Simulation summary

Co2Pt2Ni5 (C2/m, no. 12), (001) slab, 10.8 Å film | HSE | vacuum work function: 4.63 eV
TaTcIrAl (F-43m, no. 216), (110) slab, 8.7 Å film | r²SCAN | vacuum work function: 4.69 eV
Ba2SrAg (Pnma), (100) surface, 4.2 Å film | vdW-DF-cx | vacuum work function: 0.62 eV
Nb2VC2 (C2/m, no. 12), (001) slab, 5.5 Å film | HSE | vacuum work function: 3.10 eV
ReOF2 (C2/m, no. 12), 2D form, 2 layers | v2-sregTM (remark: doubtful) | vacuum work function: 7.10 eV
MnCo (P-3m1, no. 164), (10-10) slab, 8.5 Å film | GGA-PBEsol (remark: doubtful) | vacuum work function: 4.75 eV
CoNi3 (R-3m, no. 166), (11-20) slab, 3.7 Å film | HSE | vacuum work function: 4.13 eV
Ta4RhCo (P4/mcc, no. 124), (101) slab, 3.9 Å film | GGA-PBEsol | vacuum work function: 4.21 eV
PtAg2 (P-3m1, no. 164), (10-11) slab, 4.6 Å film | HSE | vacuum work function: 4.86 eV
Zn2InSb2 (P-3m1, no. 164), (11-20) slab, 6.5 Å film | HSE | vacuum work function: 4.73 eV
HfTi2N2 (Immm, no. 71), (010) slab, 6.1 Å film | HSE | vacuum work function: 2.89 eV
Ca3Mg2Al (P4/mmm), (110) surface, 10.8 Å film | HSE | vacuum work function: 3.12 eV
Nb5Te (Cmmm, no. 65), (010) slab, 13.7 Å film | GGA-PBEsol | vacuum work function: 4.92 eV
Y3Ag2In (P4/mmm, no. 123), (101) slab, 3.4 Å film | r²SCAN | vacuum work function: 3.72 eV
VNi3, (10-10) surface slab, about 8 Å thick | BEEF-vdW | vacuum work function: 4.90 eV
ordered W0.5Mo0.5Se0.5Te1.5, Bi_{Te} (site 1 of 3) in a sheet, 1 in 18 | WC (remark: doubtful) | vacuum work function: 5.08 eV
La2ScGe2 (P4/mbm), (100) surface, 14.9 Å film | r²SCAN (remark: doubtful: the smearing may have much effect on the result) | vacuum work function: 2.40 eV
LaCuCoP2 (I-4m2, no. 119), (100) slab, 7.9 Å film | r²SCAN | vacuum work function: 3.85 eV
Pt4Ag (I4/m, no. 87), (100) slab, 9.4 Å film | r²SCAN+rVV10 | vacuum work function: 5.29 eV
SrLaPt2P2 (P-3m1), (11-20) surface, 8.3 Å film | HSE | vacuum work function: 3.88 eV
Nb3WSe8, 2D form | rev-vdW-DF2 | vacuum work function: 5.63 eV
NbGa (I4_1/amd, no. 141), (001) slab, 14.8 Å film | r²SCAN | vacuum work function: 4.03 eV
Sr3PdP4 (Immm, no. 71), (100) slab, 11.5 Å film | HSE | vacuum work function: 3.50 eV
KRh2P2 (I4/mmm), (101) surface, 11.1 Å film | DFT-LDA | vacuum work function: 4.60 eV